Crystal, Symmetry, Theory, Result
tetragonal ScSr2O3I, No. 129, r2SCAN+rVV10, ΔHf -3.17 eV per atom
InVTe2O8, P21/c, r2SCAN+rVV10, nearest-neighbour bond length d(V–O) 1.62 angstrom; nearest-neighbour bond length d(Te–O) 1.86 angstrom; nearest-neighbour bond length d(In–O) 2.07 angstrom